Computed values

The (0001) surface of PdAuIn2 in P-3m1 (ending in In over Pd and, on the other side, ending in Au over In) was studied in DFT-r2SCAN, where its mean surface energy γ equals 1.10 J/m^2 and its average isotropic surface stress (positive = tensile) equals 0.7 N/m.
the monoclinic SnZrF₆(011) surface in P2/c, no. 13 (F-terminated, with F and ZrF beneath) was studied in r2SCAN+rVV10, where its tensile surface stress τ averaged over in-plane directions equals 0.0 N/m.